Computed values

Compound & Symmetry & System & Theory & Remark & Result \\
\hline
yttrium scandium hafnium phosphide (YScHf$_2$P$_4$) & P2/m & neutral nitrogen in an interstitial position, 32-atom cell & r2SCAN meta-GGA & - & displacement d$_{max}$ of the most displaced host atom 0.367 Å \\
(1 0 1)-oriented intermetallic V$_8$Au surface & I4/mmm & 11.6 Å film & r2SCAN meta-GGA & - & electronic DOS in a window of about ±0.2 eV centered on the Fermi energy 1.167 states/eV per atom \\
ordered Rb$_{0.5}$Li$_{0.5}$Br & P4/nmm & tellurium-for-bromine substitution (6-fold site), 1 in 16 & HISS & - & net spin magnetic moment per cell 1 μ_B; max. atomic spin moment m$_s$ 0.538 μ_B \\
ordered ZnSiP$_{0.5}$As$_{1.5}$ & C2 & tin-for-silicon substitution, 1 in 12 & B3PW91 & - & computed largest E$_g$ near the Fermi energy 2.189 eV; computed occupied-unoccupied gap 2.189 eV \\
CuGaSn & R-3m & - & HSE06 hybrid DFT & doubtful: it includes the strain energy of another functional's geometry & E$_{form}$ 0.00 eV per atom \\
(0 1 0)-oriented SnCsF$_2$Br surface & Cm & 7.1 Å film & HSE12s & - & electron affinity χ 2.18 eV \\
K2SrZn2Se2S2 & Cm & - & r2SCAN meta-GGA & - & volume per atom 27.1 A^3/atom \\
tin titanium oxide (Sn$_2$TiO$_4$) & P4$_2$/mbc & palladium-for-tin substitution, 1 in 8 & BLYP & doubtful: it includes the strain energy of another functional's geometry & substitution energy E$_{sub}$ 2.68 eV \\
K2P3 & Fddd & Sr substituting for K (8-fold site), 1 in 16 & WC & doubtful & net spin magnetic moment per cell 0.051 μ_B; max. atomic spin moment m$_s$ 0.004 μ_B \\
intermetallic IrNi$_5$ & Amm2 & - & DFT (PBEsol) & - & lowest ω$_{opt}$(Γ) (< 0 if imaginary) 106.3 cm⁻¹ \\
open-framework Si (Si24) & Cmcm & Cl substituting for Si (site 1 of 3), 1 in 60 & HSE06 hybrid DFT & - & substitution energy E$_{sub}$ 2.46 eV \\
intermetallic AuAg$_3$ & C2/m & - & r2SCAN meta-GGA & - & unit-cell parameter a 9.613 Å; b 2.900 Å; c lattice constant 5.042 Å \\